Calculated properties

## 4H-carborundum, complex formed by B replacing C and the F interstitial, 4H polytype, charge +1, spin 1/2, on the quasi-cubic site of C, about Cs symmetry, nucleus: C with 4 Si at 1.89 to 1.90 Å, 3.05 Å from the atom with the most spin, mean of 2 alike
DFT-HSE06 results
¹³C isotropic hyperfine parameter a_iso: 12.5 MHz
dipolar part of the ¹³C hyperfine interaction, (A∥ − A_iso)/2: 5.16 MHz
local spin population from Voronoi analysis: 0.047 electrons
s contribution to the site's PAW-sphere spin magnetisation: 0.003 electrons
local p-channel spin population (PAW-sphere projection): 0.028 electrons